Relaxed structures from a DFT study of these cases:
- a Se vacancy with added 2 H near the interface of amorphous Al2O3 on monolayer WSe2
- a Se vacancy near the interface of amorphous Al2O3 on monolayer WSe2

They can include metastable forms and reference structures, such as a clean host or a free molecule. Learned potentials proposed many of the starting structures, and made any amorphous part.

A periodic cell (Al64H10O100Se31W16, charge -1, net moment 1 μB), relaxed in r2SCAN+rVV10:
221
Lattice="13.1978 0 0 0 11.4296 0 0 0 19.3007" pbc="T T T"
Se 1.192 0.964 1.523
Se 4.446 0.959 1.525
Se 7.725 0.984 1.497
Se 6.075 3.82 1.545
Se 4.44 6.639 1.53
Se 7.764 6.653 1.548
Se 2.784 9.508 1.522
Se 6.102 9.52 1.509
Se 9.408 9.53 1.52
Se 12.695 9.478 1.509
Se 11.059 0.934 1.555
Se 2.772 3.803 1.562
Se 9.358 3.837 1.583
Se 12.659 3.818 1.635
Se 1.126 6.633 1.583
Se 11.045 6.661 1.614
W 6.1 0.01 3.175
W 9.359 0.053 3.158
W 1.146 2.824 3.244
W 10.948 2.814 3.217
W 4.432 2.857 3.214
W 7.714 2.864 3.214
W 2.804 5.7 3.226
W 6.094 5.72 3.214
W 1.138 8.564 3.208
W 4.445 8.556 3.17
W 7.757 8.577 3.18
W 11.056 8.593 3.222
W 2.809 11.422 3.191
W 12.768 11.394 3.176
W 9.381 5.708 3.259
W 12.679 5.7 3.279
H 10.27 1.34 4.161
H 11.821 0.575 4.435
Se 2.817 9.508 4.848
Se 6.087 9.527 4.815
Se 9.405 9.596 4.832
Se 1.159 0.917 4.874
Se 4.457 0.938 4.863
Se 7.742 0.95 4.873
Se 12.627 3.712 4.904
Se 2.789 3.794 4.902
Se 6.074 3.815 4.884
Se 9.361 3.768 4.926
Se 1.156 6.66 4.885
Se 4.455 6.673 4.87
Se 7.733 6.699 4.888
Se 11.029 6.691 4.919
Se 12.696 9.546 4.879
H 1.286 7.407 7.028
H 1.634 11 7.018
H 9.41 6.208 7.386
O 12.212 0.579 7.667
H 7.335 8.521 7.733
O 6.85 9.359 7.832
O 9.587 10.296 7.804
O 1.38 10.506 7.809
O 1.272 2.263 7.928
O 9.328 5.433 7.947
O 1.196 7.58 7.988
Al 10.515 0.418 8.135
O 6.733 6.126 8.144
O 4.09 7.496 8.128
O 6.506 0.483 8.332
O 8.987 1.152 8.252
O 6.931 3.395 8.336
O 12.006 8.95 8.344
O 4.152 1.926 8.412
Al 12.842 2.167 8.441
O 11.494 3.194 8.373
O 11.92 5.966 8.384
Al 7.91 10.893 8.379
O 4.255 4.725 8.547
Al 5.199 8.92 8.503
Al 12.895 10.54 8.547
O 4.114 10.296 8.62
Al 5.238 3.288 8.709
Al 12.743 7.37 8.728
Al 10.776 4.717 8.841
Al 7.809 4.964 8.817
Al 5.229 6.292 8.899
Al 4.937 0.412 8.992
Al 2.594 7.311 9.046
Al 2.477 2.004 9.082
Al 8.108 2.332 9.123
Al 10.449 9.431 9.058
Al 2.33 10.27 9.359
O 9.168 3.704 9.55
O 11.242 11.015 9.666
O 5.804 8.001 9.841
O 2.183 5.835 9.892
O 9.622 8.2 9.893
O 2.57 0.466 10.023
O 0.596 10.074 10.011
O 8.208 10.478 10.124
O 13.024 1.719 10.227
Al 3.473 4.594 10.215
O 2.751 8.66 10.214
O 2.341 3.168 10.447
O 5.144 3.369 10.543
O 13.185 7.416 10.481
O 4.968 0.611 10.739
O 7.597 1.739 10.674
O 7.455 5.02 10.674
O 10.493 5.49 10.673
O 4.787 5.904 10.666
Al 11.829 0.699 11.149
Al 0.865 5.96 11.133
Al 8.371 8.947 11.125
Al 9.081 4.417 11.257
O 13.115 4.436 11.266
Al 10.544 7.237 11.293
Al 13.047 9.196 11.374
Al 8.411 0.269 11.464
Al 0.765 2.777 11.501
Al 5.601 7.624 11.511
Al 6.001 1.796 11.575
Al 5.89 4.725 11.604
Al 3.385 0.583 11.668
O 10.105 0.898 11.658
O 11.32 8.838 11.715
O 8.931 7.442 11.991
Al 2.853 8.652 12.003
O 6.744 8.901 12.039
O 10.299 3.448 12.164
Al 11.58 4.702 12.177
O 12.51 10.812 12.243
O 3.475 10.332 12.411
O 1.856 6.188 12.515
O 8.927 10.066 12.497
O 6.916 0.408 12.581
O 1.741 0.972 12.557
O 4.231 7.764 12.646
O 1.173 8.848 12.553
O 12.422 1.822 12.652
O 6.466 3.276 12.67
O 6.295 6.33 12.665
O 11.528 6.455 12.665
O 4.178 1.863 12.808
O 4.363 4.746 13.038
O 1.652 3.432 13.07
O 8.606 5.086 13.136
Al 10.682 9.971 13.08
Al 10.451 1.896 13.219
Al 7.957 6.722 13.174
Al 0.185 0.476 13.483
Al 7.215 9.629 13.618
Al 2.488 5.084 13.727
O 8.595 2.176 13.77
O 12.081 4.267 13.833
Al 4.851 6.445 13.823
Al 2.606 1.936 13.901
Al 5.068 3.196 13.931
Al 7.844 3.757 13.958
O 10.673 0.051 14.055
Al 3.811 10.352 14.145
Al 7.384 0.976 14.168
Al 11.668 7.042 14.3
Al 1.043 8.94 14.295
Al 0.342 3.524 14.379
O 7.745 8.007 14.366
O 10.83 8.662 14.386
O 5.44 9.929 14.637
O 0.358 10.52 14.712
O 3.417 6.173 14.848
O 7.79 10.834 14.804
O 3.205 0.435 14.876
O 0.816 1.841 14.862
O 6.01 1.787 14.946
O 6.407 4.296 14.881
O 2.742 9.077 14.858
O 10.843 2.298 14.975
O 3.529 3.178 14.962
O 0.074 7.617 14.956
O 1.271 4.875 15.056
Al 11.071 4.034 15.324
O 10.947 5.916 15.478
O 5.692 6.944 15.473
Al 10.512 0.633 15.738
O 9.219 4.148 15.855
Al 7.416 7.617 16.104
Al 10.426 8.927 16.133
O 12.652 3.585 16.249
O 8.799 1.179 16.367
Al 4.247 6.41 16.363
Al 5.631 10.122 16.419
O 12.123 0.51 16.534
O 9.27 7.685 16.532
Al 0.064 10.556 16.545
Al 3.087 0.494 16.65
Al 6.472 4.677 16.588
O 9.798 10.464 16.555
Al 8.102 10.885 16.557
Al 5.946 1.74 16.72
Al 0.18 1.84 16.673
Al 3.474 3.451 16.724
Al 0.737 4.782 16.728
Al 9.497 5.911 16.66
Al 2.89 8.94 16.681
Al 0.052 7.785 16.788
O 7.049 9.196 16.839
O 7.62 5.959 16.885
O 12.016 9.049 16.89
Al 8.821 2.794 16.986
O 4.694 4.771 17.008
O 1.206 9.149 17.015
O 3.937 10.361 16.976
O 6.46 0.127 17.096
O 1.385 0.463 17.073
O 4.196 1.849 17.168
O 7.017 3.083 17.268
O 1.863 3.555 17.336
O 3.593 7.578 17.381
O 0.247 6.244 17.477
O 10.142 2.798 18.118
O 10.298 5.408 18.134
H 11.705 2.269 18.35
H 10.323 3.749 18.335
H 11.162 5.798 18.307
O 12.702 2.107 18.404
H 13.062 2.807 18.977

A periodic cell (Al64H10O100Se31W16, charge -1, net moment 1 μB), relaxed in r2SCAN+rVV10:
221
Lattice="13.1978 0 0 0 11.4296 0 0 0 19.3007" pbc="T T T"
Se 1.143 0.958 1.526
Se 4.394 0.954 1.526
Se 7.673 0.979 1.497
Se 6.022 3.815 1.545
Se 4.388 6.635 1.53
Se 7.712 6.649 1.548
Se 2.732 9.504 1.523
Se 6.05 9.516 1.51
Se 9.357 9.525 1.521
Se 12.643 9.473 1.512
Se 11.01 0.931 1.554
Se 2.72 3.798 1.562
Se 9.306 3.833 1.579
Se 12.607 3.815 1.634
Se 1.074 6.629 1.584
Se 10.994 6.659 1.616
W 6.049 0.005 3.177
W 9.309 0.049 3.157
W 1.095 2.82 3.245
W 10.896 2.811 3.215
W 4.38 2.852 3.215
W 7.663 2.86 3.213
W 2.752 5.695 3.227
W 6.042 5.715 3.214
W 1.087 8.56 3.209
W 4.394 8.551 3.171
W 7.705 8.573 3.181
W 11.005 8.589 3.225
W 2.759 11.417 3.194
W 12.716 11.389 3.178
W 9.329 5.704 3.258
W 12.627 5.695 3.28
H 10.22 1.337 4.16
H 11.769 0.569 4.438
Se 2.767 9.502 4.849
Se 6.035 9.522 4.818
Se 9.351 9.593 4.833
Se 1.108 0.913 4.875
Se 4.407 0.934 4.865
Se 7.693 0.946 4.873
Se 12.575 3.707 4.904
Se 2.737 3.79 4.903
Se 6.023 3.811 4.884
Se 9.309 3.764 4.925
Se 1.104 6.655 4.887
Se 4.403 6.668 4.87
Se 7.681 6.694 4.888
Se 10.976 6.686 4.92
Se 12.646 9.541 4.882
H 1.297 7.409 7.026
H 1.648 11.001 7.017
H 9.429 6.208 7.384
O 12.227 0.581 7.667
H 7.352 8.523 7.725
O 6.867 9.361 7.826
O 9.604 10.297 7.801
O 1.394 10.508 7.809
O 1.288 2.264 7.927
O 9.344 5.433 7.945
O 1.212 7.582 7.987
Al 10.531 0.42 8.134
O 6.749 6.126 8.142
O 4.106 7.498 8.126
O 9.002 1.153 8.247
O 6.522 0.483 8.331
O 6.947 3.396 8.333
O 12.022 8.951 8.344
O 4.168 1.927 8.41
Al 12.858 2.168 8.441
O 11.51 3.195 8.373
O 11.936 5.967 8.382
Al 7.926 10.894 8.375
O 4.27 4.727 8.545
Al 5.216 8.922 8.499
Al 12.91 10.542 8.547
O 4.13 10.297 8.617
Al 5.253 3.29 8.706
Al 12.758 7.371 8.727
Al 10.792 4.719 8.839
Al 7.825 4.964 8.815
Al 5.245 6.294 8.896
Al 4.952 0.413 8.99
Al 2.61 7.313 9.044
Al 2.493 2.005 9.08
Al 8.123 2.333 9.12
Al 10.464 9.432 9.057
Al 2.346 10.271 9.358
O 9.184 3.704 9.548
O 11.257 11.016 9.665
O 5.821 8.004 9.838
O 2.199 5.837 9.89
O 9.638 8.201 9.891
O 2.586 0.468 10.021
O 0.612 10.075 10.01
O 8.224 10.478 10.121
O 13.04 1.72 10.226
Al 3.49 4.595 10.213
O 2.767 8.661 10.211
O 2.357 3.17 10.445
O 5.16 3.371 10.54
O 0.003 7.416 10.48
O 4.983 0.612 10.737
O 7.612 1.74 10.671
O 7.471 5.021 10.672
O 10.509 5.491 10.671
O 4.803 5.907 10.663
Al 11.844 0.7 11.148
Al 0.881 5.961 11.131
Al 8.386 8.948 11.123
Al 9.096 4.418 11.254
O 13.131 4.437 11.264
Al 10.56 7.238 11.291
Al 13.062 9.196 11.372
Al 8.427 0.269 11.461
Al 0.781 2.778 11.499
Al 5.617 7.626 11.508
Al 6.017 1.797 11.573
Al 5.906 4.726 11.602
Al 3.401 0.585 11.666
O 10.121 0.9 11.656
O 11.336 8.838 11.713
O 8.947 7.443 11.989
Al 2.869 8.654 12.001
O 6.759 8.902 12.037
O 10.314 3.449 12.162
Al 11.595 4.704 12.175
O 12.525 10.813 12.242
O 3.49 10.334 12.409
O 1.872 6.189 12.513
O 8.942 10.067 12.495
O 6.931 0.409 12.578
O 1.756 0.973 12.556
O 4.247 7.765 12.643
O 1.189 8.849 12.551
O 12.437 1.823 12.651
O 6.482 3.277 12.667
O 6.31 6.331 12.663
O 11.543 6.456 12.663
O 4.193 1.864 12.806
O 4.379 4.747 13.036
O 1.668 3.433 13.068
O 8.621 5.087 13.135
Al 10.698 9.972 13.078
Al 10.466 1.897 13.218
Al 7.973 6.723 13.172
Al 0.201 0.477 13.481
Al 7.23 9.63 13.616
Al 2.503 5.085 13.725
O 8.61 2.177 13.768
O 12.096 4.268 13.831
Al 4.867 6.447 13.82
Al 2.621 1.937 13.899
Al 5.083 3.197 13.928
Al 7.859 3.758 13.955
O 10.688 0.052 14.053
Al 3.827 10.353 14.143
Al 7.399 0.977 14.166
Al 11.683 7.043 14.298
Al 1.059 8.941 14.294
Al 0.358 3.525 14.377
O 7.761 8.009 14.364
O 10.845 8.663 14.384
O 5.455 9.93 14.635
O 0.374 10.521 14.711
O 3.433 6.175 14.846
O 7.806 10.835 14.802
O 3.22 0.436 14.874
O 0.831 1.842 14.861
O 6.026 1.788 14.944
O 6.423 4.297 14.879
O 2.757 9.079 14.856
O 10.858 2.299 14.973
O 3.544 3.18 14.96
O 0.089 7.618 14.954
O 1.286 4.876 15.054
Al 11.086 4.035 15.322
O 10.963 5.917 15.476
O 5.708 6.945 15.47
Al 10.527 0.633 15.736
O 9.235 4.149 15.855
Al 7.432 7.618 16.102
Al 10.441 8.928 16.131
O 12.667 3.586 16.247
O 8.815 1.18 16.367
Al 4.263 6.412 16.36
Al 5.646 10.123 16.417
O 12.138 0.51 16.531
O 9.286 7.686 16.53
Al 0.079 10.557 16.543
Al 3.102 0.495 16.649
Al 6.487 4.678 16.585
O 9.813 10.465 16.552
Al 8.117 10.886 16.555
Al 5.961 1.742 16.718
Al 0.193 1.841 16.672
Al 3.49 3.453 16.722
Al 0.753 4.783 16.726
Al 9.513 5.912 16.659
Al 2.906 8.942 16.679
Al 0.067 7.786 16.785
O 7.064 9.197 16.837
O 7.636 5.96 16.883
O 12.031 9.05 16.887
Al 8.836 2.795 16.986
O 4.71 4.772 17.006
O 1.221 9.15 17.013
O 3.952 10.363 16.974
O 6.475 0.128 17.094
O 1.4 0.465 17.072
O 4.211 1.85 17.166
O 7.032 3.084 17.266
O 1.878 3.557 17.334
O 3.609 7.58 17.379
O 0.262 6.245 17.475
O 10.155 2.801 18.121
O 10.315 5.408 18.131
H 11.712 2.272 18.346
H 10.336 3.752 18.337
H 11.18 5.797 18.303
O 12.71 2.108 18.402
H 13.069 2.807 18.976

A periodic cell (Al64H10O100Se31W16, charge -2), relaxed in r2SCAN+rVV10:
221
Lattice="13.1978 0 0 0 11.4296 0 0 0 19.3007" pbc="T T T"
Se 10.253 0.71 1.333
Se 0.377 0.681 1.514
Se 3.624 0.704 1.549
Se 6.905 0.719 1.485
Se 5.234 3.584 1.526
Se 8.551 3.608 1.493
Se 3.604 6.414 1.542
Se 6.925 6.432 1.533
Se 11.889 9.223 1.458
Se 1.978 9.262 1.543
Se 5.277 9.29 1.539
Se 8.579 9.338 1.518
Se 1.941 3.564 1.552
Se 11.807 3.571 1.613
Se 0.297 6.397 1.558
Se 10.205 6.437 1.579
W 10.04 2.488 3.118
W 11.851 11.146 3.052
W 8.637 11.389 3.108
W 0.303 2.569 3.206
W 3.601 2.616 3.212
W 6.911 2.634 3.164
W 1.952 5.463 3.221
W 5.269 5.481 3.204
W 8.558 5.465 3.218
W 11.845 5.481 3.24
W 0.304 8.317 3.198
W 3.63 8.315 3.202
W 6.935 8.345 3.181
W 10.251 8.366 3.176
W 1.976 11.169 3.208
W 5.298 11.204 3.203
H 10.464 0.428 3.985
Se 0.233 0.657 4.815
Se 11.736 3.456 4.809
Se 8.612 9.432 4.768
Se 11.844 9.356 4.838
Se 3.629 0.71 4.878
Se 7.005 0.763 4.854
Se 1.931 3.548 4.882
Se 8.554 3.498 4.878
Se 5.27 3.568 4.861
Se 0.299 6.415 4.897
Se 3.616 6.412 4.876
Se 6.926 6.448 4.87
Se 10.199 6.472 4.872
Se 1.969 9.253 4.857
Se 5.292 9.288 4.858
H 10.42 0.993 5.842
H 1.507 8.238 7.13
H 1.719 11.351 7.212
Al 10.548 0.537 7.325
H 9.608 6.291 7.402
H 7.54 8.627 7.615
O 9.767 10.319 7.713
O 12.283 0.635 7.809
O 7.037 9.441 7.783
O 1.424 2.168 7.936
O 1.526 10.652 7.853
O 9.534 5.507 7.954
O 1.418 7.757 7.97
O 4.314 7.548 8.085
O 6.945 6.157 8.152
O 9.207 1.147 8.278
O 7.158 3.425 8.329
O 12.093 6.156 8.325
O 12.23 9.092 8.281
O 6.704 0.517 8.366
O 4.35 1.973 8.409
O 11.818 3.411 8.368
Al 8.146 10.971 8.392
Al 12.975 2.193 8.482
O 4.469 4.763 8.523
Al 5.41 8.982 8.469
O 4.305 10.347 8.609
Al 5.46 3.324 8.701
Al 12.94 7.535 8.695
Al 13.037 10.671 8.7
Al 11.027 4.868 8.826
Al 8.027 4.995 8.812
Al 5.438 6.346 8.887
Al 5.13 0.458 9.002
Al 2.814 7.399 8.999
Al 10.68 9.623 9.038
Al 2.667 2.043 9.073
Al 8.371 2.373 9.108
Al 2.53 10.335 9.37
O 9.4 3.762 9.536
O 2.348 5.917 9.802
O 5.997 8.057 9.821
O 9.96 8.335 9.923
O 11.596 10.896 9.901
O 2.803 0.529 10.041
O 0.866 10.111 10.07
O 8.466 10.527 10.126
Al 3.639 4.678 10.155
O 3.001 8.704 10.207
O 0.017 1.776 10.266
O 2.529 3.248 10.404
O 5.387 3.395 10.528
O 0.142 7.489 10.472
O 4.968 5.939 10.642
O 7.842 1.794 10.665
O 7.675 5.066 10.668
O 10.733 5.564 10.661
O 5.195 0.652 10.751
Al 1.06 6.045 11.086
Al 8.664 9.01 11.122
Al 12.027 0.71 11.162
Al 9.319 4.482 11.227
O 0.133 4.513 11.265
Al 10.825 7.322 11.292
Al 0.048 9.296 11.415
Al 8.66 0.334 11.452
Al 6.244 1.853 11.54
Al 0.956 2.851 11.492
Al 5.843 7.721 11.502
Al 6.093 4.777 11.572
Al 3.613 0.635 11.68
O 10.329 0.967 11.711
O 11.582 8.866 11.884
O 9.176 7.484 11.958
Al 3.074 8.698 11.992
O 7.009 8.965 12.023
O 10.517 3.517 12.165
Al 11.797 4.767 12.179
O 12.749 10.887 12.322
O 2.116 6.242 12.435
O 3.703 10.382 12.413
O 9.171 10.119 12.523
O 7.165 0.464 12.574
O 1.979 1.017 12.583
O 6.523 6.399 12.63
O 4.471 7.833 12.636
O 1.403 8.9 12.565
O 12.657 1.906 12.695
O 6.689 3.328 12.653
O 11.75 6.499 12.683
O 4.399 1.924 12.81
O 1.882 3.492 13.048
O 4.601 4.804 13.027
O 8.829 5.152 13.133
Al 8.191 6.787 13.146
Al 10.924 10.04 13.142
Al 10.69 1.972 13.242
Al 0.425 0.556 13.507
Al 7.503 9.701 13.596
Al 2.72 5.154 13.681
O 8.823 2.25 13.796
O 12.3 4.325 13.831
Al 5.09 6.506 13.797
Al 2.838 1.996 13.903
Al 5.292 3.247 13.914
Al 8.041 3.815 13.9
O 10.898 0.122 14.106
Al 4.048 10.415 14.142
Al 7.616 1.038 14.161
Al 11.891 7.14 14.298
Al 1.278 9.032 14.3
Al 0.569 3.587 14.354
O 7.998 8.066 14.356
O 11.046 8.742 14.456
O 5.678 10 14.633
O 3.648 6.243 14.817
O 0.608 10.607 14.751
O 8.035 10.904 14.814
O 3.444 0.497 14.886
O 6.24 1.846 14.939
O 1.068 1.922 14.88
O 6.638 4.355 14.864
O 2.978 9.147 14.864
O 11.072 2.377 15.005
O 3.765 3.24 14.955
O 1.5 4.956 15.008
O 0.304 7.712 14.958
Al 11.308 4.119 15.332
O 5.936 6.998 15.448
O 11.192 6.005 15.475
Al 10.754 0.717 15.777
O 9.487 4.238 15.902
Al 7.662 7.686 16.096
O 12.898 3.676 16.235
Al 10.666 9.004 16.192
Al 4.483 6.479 16.331
O 9.042 1.256 16.405
Al 5.871 10.193 16.407
O 12.371 0.606 16.573
Al 6.713 4.753 16.564
O 9.506 7.76 16.572
O 10.035 10.542 16.608
Al 0.314 10.648 16.574
Al 8.341 10.962 16.568
Al 3.331 0.565 16.659
Al 6.188 1.813 16.712
Al 0.433 1.942 16.684
Al 3.722 3.523 16.71
Al 0.988 4.87 16.686
Al 9.754 5.985 16.665
Al 3.135 9.014 16.68
Al 0.299 7.874 16.785
O 7.28 9.26 16.834
O 7.863 6.029 16.88
O 12.265 9.135 16.93
Al 9.062 2.88 17.001
O 4.933 4.846 16.987
O 1.455 9.234 17.031
O 4.18 10.432 16.986
O 6.696 0.198 17.093
O 1.633 0.559 17.102
O 4.44 1.924 17.17
O 7.249 3.161 17.259
O 2.107 3.642 17.305
O 3.84 7.644 17.362
O 0.517 6.328 17.455
O 10.624 5.482 18.104
O 10.354 2.9 18.169
H 11.5 5.859 18.244
O 12.945 2.28 18.399
H 11.948 2.45 18.363
H 10.552 3.855 18.358
H 0.143 2.934 18.994

A periodic cell (Al64H10O100Se31W16, charge -2), relaxed in r2SCAN+rVV10:
221
Lattice="13.1978 0 0 0 11.4296 0 0 0 19.3007" pbc="T T T"
Se 10.922 1.167 1.347
Se 7.575 1.231 1.393
Se 9.261 9.826 1.44
Se 12.572 9.774 1.433
Se 1.085 1.209 1.458
Se 4.303 1.222 1.478
Se 2.637 4.081 1.479
Se 5.931 4.093 1.465
Se 9.24 4.093 1.485
Se 0.993 6.92 1.5
Se 4.307 6.919 1.473
Se 7.628 6.926 1.468
Se 10.907 6.946 1.512
Se 2.658 9.783 1.47
Se 5.964 9.792 1.451
Se 12.489 4.052 1.55
W 12.588 0.297 3.042
W 9.247 0.434 3.031
W 2.669 0.258 3.15
W 5.977 0.284 3.116
W 10.739 2.943 3.104
W 1.018 3.078 3.148
W 4.293 3.133 3.145
W 7.582 3.117 3.114
W 5.968 5.989 3.142
W 1.001 8.849 3.139
W 4.316 8.832 3.119
W 7.62 8.848 3.106
W 10.923 8.881 3.126
W 2.659 5.974 3.153
W 9.258 5.974 3.163
W 12.535 5.98 3.172
H 11.339 1.117 4.039
Se 9.277 9.944 4.705
Se 0.966 1.195 4.806
Se 4.329 1.219 4.804
Se 7.656 1.248 4.799
Se 9.231 3.996 4.818
Se 12.442 3.954 4.757
Se 2.636 4.065 4.824
Se 5.955 4.078 4.803
Se 0.997 6.935 4.806
Se 4.321 6.935 4.801
Se 7.619 6.961 4.813
Se 10.896 6.972 4.824
Se 2.675 9.772 4.795
Se 5.972 9.803 4.761
Se 12.534 9.884 4.778
H 10.416 1.591 5.98
H 1.247 7.448 7.033
H 1.635 10.957 7.005
Al 10.666 1.456 7.517
H 9.397 6.184 7.455
H 7.307 8.713 7.552
O 9.293 9.842 7.706
O 12.258 0.602 7.81
O 6.698 9.427 7.801
O 1.379 10.483 7.803
O 1.338 2.294 8.031
O 9.336 5.369 7.961
O 1.172 7.488 8.007
O 4.084 7.424 8.126
O 6.72 5.97 8.156
O 12.012 8.848 8.167
O 11.44 2.998 8.259
O 6.946 3.286 8.323
O 9.191 0.99 8.357
O 4.224 1.848 8.435
O 11.975 5.784 8.378
Al 8.04 10.818 8.404
O 6.709 0.582 8.47
Al 5.17 8.852 8.524
Al 12.831 10.457 8.544
Al 12.941 2.094 8.569
O 4.231 4.654 8.583
O 4.165 10.29 8.633
Al 5.261 3.249 8.745
Al 12.679 7.284 8.697
Al 7.823 4.826 8.821
Al 10.754 4.622 8.855
Al 5.236 6.228 8.915
Al 10.442 9.416 8.878
Al 5.069 0.365 9.008
Al 2.585 7.261 9.04
Al 2.567 1.953 9.138
Al 8.039 2.088 9.075
Al 2.342 10.24 9.348
O 9.186 3.567 9.502
O 11.384 10.698 9.744
O 5.807 7.909 9.834
O 2.159 5.812 9.92
O 9.859 8.214 9.986
O 0.645 9.95 9.96
O 2.585 0.417 10.07
Al 3.455 4.573 10.248
O 2.804 8.61 10.196
O 8.241 10.41 10.181
O 12.963 1.718 10.335
O 2.379 3.123 10.485
O 13.024 7.338 10.488
O 5.208 3.285 10.565
O 7.673 1.701 10.748
O 7.5 4.92 10.676
O 10.527 5.391 10.681
O 4.806 5.823 10.683
O 5.032 0.538 10.751
Al 11.785 0.473 10.988
Al 8.494 8.883 11.141
Al 9.118 4.285 11.226
Al 0.823 5.943 11.154
O 13.13 4.388 11.305
Al 10.695 7.229 11.318
Al 13.055 9.267 11.402
Al 8.46 0.209 11.491
Al 5.654 7.552 11.517
Al 6.046 1.732 11.617
Al 0.786 2.741 11.56
Al 5.931 4.645 11.614
Al 3.457 0.506 11.693
O 10.188 0.806 11.706
O 9.034 7.375 12.003
Al 2.898 8.589 11.987
O 6.821 8.797 12.039
O 11.43 8.827 11.997
O 10.348 3.341 12.159
Al 11.58 4.645 12.207
O 12.708 10.93 12.169
O 3.56 10.246 12.409
O 1.859 6.143 12.515
O 1.215 8.809 12.53
O 6.961 0.322 12.614
O 1.881 0.878 12.627
O 4.268 7.684 12.64
O 8.941 9.989 12.57
O 6.529 3.216 12.697
O 6.344 6.252 12.665
O 11.564 6.391 12.693
O 4.287 1.787 12.825
O 12.688 1.989 12.908
O 4.414 4.673 13.043
O 1.758 3.36 13.053
O 8.664 5.008 13.143
Al 10.494 1.826 13.245
Al 8.021 6.649 13.155
Al 10.609 9.83 13.258
Al 0.313 0.441 13.485
Al 7.261 9.545 13.625
Al 2.469 5.007 13.717
O 8.643 2.095 13.783
Al 4.873 6.355 13.814
Al 2.697 1.871 13.943
Al 5.135 3.136 13.947
O 12.064 4.28 13.884
Al 7.902 3.69 13.977
Al 3.87 10.265 14.145
O 10.75 11.393 14.1
Al 7.437 0.893 14.197
Al 0.293 3.319 14.236
Al 11.681 6.962 14.338
Al 1.075 8.878 14.276
O 7.79 7.909 14.385
O 10.787 8.546 14.528
O 5.496 9.834 14.641
O 0.405 10.461 14.717
O 3.421 6.081 14.842
O 2.78 9.001 14.848
O 7.84 10.745 14.836
O 3.307 0.346 14.904
O 6.456 4.22 14.904
O 6.074 1.711 14.974
O 0.99 1.783 14.951
O 10.871 2.231 14.989
O 3.617 3.098 14.983
O 1.238 4.721 14.99
O 0.095 7.568 14.953
Al 11.101 3.974 15.364
O 10.959 5.867 15.544
O 5.707 6.85 15.476
Al 10.589 0.576 15.782
O 9.236 4.081 15.867
Al 7.439 7.533 16.122
O 12.633 3.497 16.287
Al 10.454 8.834 16.268
O 8.847 1.108 16.387
Al 4.256 6.317 16.353
Al 5.681 10.046 16.422
O 12.209 0.476 16.566
Al 6.486 4.6 16.608
O 9.27 7.616 16.642
O 9.853 10.403 16.622
Al 0.131 10.506 16.562
Al 8.152 10.815 16.585
Al 3.145 0.397 16.671
Al 5.982 1.662 16.74
Al 0.313 1.821 16.718
Al 3.493 3.353 16.73
Al 0.737 4.675 16.653
Al 9.515 5.844 16.707
Al 2.935 8.856 16.669
Al 0.105 7.711 16.786
O 7.635 5.877 16.918
O 7.079 9.112 16.86
Al 8.84 2.728 16.994
O 4.701 4.686 17.023
O 12.069 8.969 16.957
O 1.256 9.077 17.011
O 3.992 10.261 16.991
O 6.504 0.05 17.117
O 1.456 0.37 17.128
O 4.234 1.765 17.197
O 7.04 3.01 17.294
O 1.846 3.407 17.285
O 0.317 6.151 17.433
O 3.607 7.483 17.376
O 10.153 2.763 18.128
O 10.36 5.352 18.166
H 11.262 5.685 18.238
H 11.757 2.248 18.314
H 10.345 3.716 18.333
O 12.749 2.109 18.426
H 13.054 2.87 18.951
